DFT results

YInCu₂Sn₂S₆ [No. 5] by HSE06 (remark: doubtful: it includes the strain energy of another functional's geometry) → alloy formation enthalpy from the Ama2 parent compounds YCuSnS₃ and InCuSnS₃ 2.385 meV per atom